Simulation summary

Calculations on CdHgMg (space group Pnma) with r²SCAN yield a heat of formation of -0.12 eV per atom.

With PBEsol, at 300 K with vibrations, we obtain for cubic perovskite PdCaH3 an atomic volume at room temperature with phonon contributions (PBEsol) of 10.24 Å3/atom.

Calculations on ThCs4O4 (space group C2/m) with r²SCAN yield a heat of formation of -2.19 eV per atom.

Calculations on In5CuTe8 (space group P-42m) with r2SCAN+rVV10 yield a D_calc of 5.76 g/cm³ and an energy of cohesion of 3.07 eV per atom.

With r²SCAN, we obtain for lithium gallium hydride (space group I4_1) a net spin moment of 0.00 Bohr magnetons per atom.

Calculations on Zn4MgCaAs4 (space group P-3m1) with r²SCAN yield an effective hole mass m_h* along the direction of largest mass of 0.84 m0, an energy separation to the next band at the valence band maximum of 0.00 eV, a minimum energy separation to the next conduction band for states near the CBM of 0.55 eV, a smallest energy separation to the next band among states near the valence band maximum of 0.00 eV and an average effective mass of the heavier carrier of 0.58 m0.

Calculations on Rb4Na2O6 (space group Immm) with HSE06 yield a calculated lowest direct bandgap of 3.62 eV.

Calculations on stannous fluoride (space group P4/nmm) with HSE06 yield a calculated electronic band gap of 3.61 eV.